Calculated properties

- gas-phase dissociative ionization e⁻ + Se(OH)(OMe) → Se(OH)⁺ + OCH3 + 2 e⁻: PBE0-D3(BJ)//ωB97X-D3(BJ) (remark: not checked against measurements) thermochemical threshold energy at 0 K 11.38 eV
- gas-phase dissociative electron attachment e⁻ + As(vinyl)3 → As(vinyl)2 + C2H3⁻: B2GP-PLYP-D3(BJ)//ωB97X-D3(BJ) (remark: not checked against measurements) thermochemical threshold energy at 0 K 2.30 eV
- gas-phase dissociative electron attachment e⁻ + NHiPr → iPr + NH⁻, parent molecule: isopropylaminyl radical: B2GP-PLYP-D3(BJ)//ωB97X-D3(BJ) (remark: not checked against measurements) thermochemical threshold energy at 0 K 2.97 eV
- gas-phase negative ion formation via e⁻ + CrI$_{2}$ → CrI + I⁻: CCSD(T)//ωB97X-D3(BJ) (remark: not checked against measurements) thermochemical threshold energy at 0 K -0.44 eV
- dissociative (e,2e) reaction of gas-phase TiCl$_{2}$Br$_{2}$ leading to neutral TiCl$_{2}$Br and the Br⁺ ion: CCSD(T)//ωB97X-D3(BJ) (remark: not checked against measurements; some of this molecule's thresholds have a large triples correction) thermochemical threshold energy at 0 K 14.98 eV
- e + MoO(NH$_{2}$)$_{2}$ → NH$_{2}$ + MoO(NH$_{2}$)+ + 2e (dissociative ionization, gas phase): PBE0-D3(BJ)//ωB97X-D3(BJ) (remark: not checked against measurements; a ground state's spin is unsure) thermochemical threshold energy at 0 K 11.07 eV
- gas-phase ion-pair formation e⁻ + GaMe2(vinyl) → GaMe2⁺ + C2H3⁻ + e⁻: B2GP-PLYP-D3(BJ)//ωB97X-D3(BJ) (remark: not checked against measurements) thermochemical threshold energy at 0 K 8.90 eV
- gas-phase dissociative ionization e⁻ + Mo(C4H6) → Mo + 1,3-C4H6⁺ + 2 e⁻, ligand: butadiene: CCSD(T)//ωB97X-D3(BJ) (remark: not checked against measurements; a large triples correction; a ground state's spin is unsure) thermochemical threshold energy at 0 K 10.20 eV
- e + PtBr(CO)$_{2}$ → CO + PtBr(CO)+ + 2e (dissociative ionization, gas phase): ωB97M-V//ωB97X-D3(BJ) (remark: not checked against measurements) thermochemical threshold energy at 0 K 10.52 eV
- dissociative ionization of gas-phase IrOF$_{3}$ by electron impact to give IrF$_{3}$⁺ + O + 2e⁻: PBE0-D3(BJ)//ωB97X-D3(BJ) (remark: not checked against measurements; includes a large, rough spin-orbit shift; a ground state's spin is unsure) thermochemical threshold energy at 0 K 14.60 eV
- electron-induced heterolytic cleavage of gas-phase Rh(PF$_{3}$) into the Rh cation and the PF$_{3}$ anion: PBE0-D3(BJ)//ωB97X-D3(BJ) (remark: not checked against measurements; an atom's spin-orbit lowering may be too small) thermochemical threshold energy at 0 K 9.90 eV
- the gas-phase dissociative electron attachment e⁻ + Ga(CH2Ph)Cl2 → Ga(CH2Ph)Cl + Cl⁻: B2GP-PLYP-D3(BJ)//ωB97X-D3(BJ) (remark: not checked against measurements) thermochemical threshold energy at 0 K 0.76 eV